We ran r2SCAN meta-GGA on Al₅V₄ (I4/mmm, No. 139) and found that its real part of the dielectric constant at a wavelength of 633 nm is 15 and its imaginary part of the dielectric function at 633 nm is 25. We ran r2SCAN meta-GGA on In₄Y₃La₂ (P2₁/c, No. 14) and found that its bulk modulus K is 55 GPa. We ran r2SCAN meta-GGA on RhNbTaTi (F4̄3m, No. 216) and found that its titanium 3d density of states at the Fermi energy per eV per titanium atom is 0.73, its tantalum 5d density of states at the Fermi energy per eV per tantalum atom is 0.46, its niobium 4d density of states at the Fermi energy per eV per niobium atom is 1.50 and its rhodium 4d density of states at the Fermi energy per eV per rhodium atom is 0.63. We ran r2SCAN meta-GGA on Zn₃Pt₂Sc₃ (P6̄2m, No. 189) and found that its average volume per atom is 18.1 A^3/atom. We ran r2SCAN+U shifted to the HSE06 gap on Mg₃Mn₃O₁₀B₂ (P1, No. 1) and found that its refractive index n (λ → ∞) is 1.92, its electronic dielectric constant is 3.70, its 589 nm refractive index is 2.08, its optical birefringence (λ → ∞) is 0.141, its birefringence at 589 nm is 0.265 and its photon energy hν at the 1 per micron onset of direct absorption is 2.07 eV. In the lab, Mg3Mn3O10B2 (pinakiolite, C2/m) shows a refractive index of 2.05 (single crystal, at 589 nm, middle principal value, natural mineral). We ran r2SCAN meta-GGA on the 119Sn Mössbauer spectrum of Sn₂Ga₃AgCa₃ (P6̄2m, No. 189) and found that its Sn isomer shift relative to CaSnO₃ or SnO₂ is 2.03 mm/s, its nuclear quadrupole splitting of Sn is 1.99 mm/s, its principal component of the electric field gradient at the tin site is -24.0 ×10²¹ V/m² and its EFG asymmetry (Sn) is 0.00. When TaTi₅O₁₂ (C2/m, No. 12) is calculated with r2SCAN+U, the energy separation between the spin-up and spin-down valence band maxima is 2.42 eV and the E_CBM(opposite spin) − E_CBM is 0.05 eV. We ran r2SCAN meta-GGA on AlZn₂Hf (P4/mmm, No. 123) (remark: metallic, and in good metals electrons carry most of the heat) and found that its ratio of bulk modulus to shear modulus is 1.44, its longitudinal elastic wave velocity (v_l) is 5.06 km/s, its transverse elastic wave velocity v_t is 3.04 km/s, its mean acoustic wave velocity is 3.36 km/s, its θ_D is 396 K and its κ_min is 0.97 W m⁻¹ K⁻¹. When Sr6FeIr2O12 (C2/m) is calculated with r2SCAN+U, the strontium 4d density of states at the Fermi energy per eV per strontium atom is 0.010, the iron 3d density of states at the Fermi energy per eV per iron atom is 0.090, the iridium 5d density of states at the Fermi energy per eV per iridium atom is 0.40 and the oxygen 2p density of states at the Fermi energy per eV per oxygen atom is 0.043. We ran r2SCAN meta-GGA on Sc₃AsSe (P2₁/m, No. 11) and found that its modulus of elasticity in shear is 44.1 GPa, its E-modulus is 111 GPa, its negative ratio of transverse to axial strain is 0.26, its volumetric mass density is 4.40 g cm⁻³, its bulk modulus (K) is 76.7 GPa and its elastic anisotropy (universal index) is 1.2. We ran r2SCAN+U+rVV10 shifted to the HSE06 gap on CsNiScBr6 (P312) and found that its ordinary index n_o at 589 nm (E ⊥ c) is 1.88 and its refractive index for 589 nm light polarised parallel to the c-axis is 1.84. We ran r2SCAN meta-GGA on CeAgGe (P63mc) and found that its in-plane electron effective mass m*_ab is 0.83 m0 and its m_e*[001] is 0.90 m0. When Ca3Mg3In2 (P-62m) is calculated with r2SCAN meta-GGA, the average volume per atom is 29.6 A^3/atom. We ran r2SCAN meta-GGA on Al₃Rh₂MnTi₃ (P6̄2m, No. 189) and found that its titanium 3d density of states at the Fermi energy per eV per titanium atom is 0.62, its manganese 3d density of states at the Fermi energy per eV per manganese atom is 0.34, its rhodium 4d density of states at the Fermi energy per eV per rhodium atom is 0.40 and its aluminum 3p density of states at the Fermi energy per eV per aluminum atom is 0.28. We ran r2SCAN meta-GGA on AgY₂Si₃ (Imm2, No. 44) and found that its closest Si–Si contact distance is 2.30 angstrom, its minimum Ag–Si interatomic distance is 2.40 angstrom and its minimum Y–Si interatomic distance is 3.07 angstrom. We ran HSE06 hybrid DFT on cesium chromium trichloride (C2/c, No. 15) and found that its computed smallest direct gap is 3.27 eV.